Calculated properties

Crystal; Symmetry; System; Functional; Result
TaZrCrRu; P4mm; -; hybrid DFT (HSE06); "electronic DOS in a window of about ±0.2 eV centered on the Fermi energy 0.333 states/eV per atom; near-E_F spin polarization -67.30 %; largest local magnetic moment (spin contribution) 1.962 μ_B"
MoPt₂; Immm; biaxial ε_∥ = -1.6%, (100) plane; hybrid DFT (HSE06); "electronic DOS in a window of about ±0.2 eV centered on the Fermi energy 0.472 states/eV per atom; average electron speed at the Fermi level 6.482 10⁵ m/s; strain energy E_s 14.50 meV per atom; direction-averaged in-plane stress σ_ip (positive for tension) -10.03 GPa"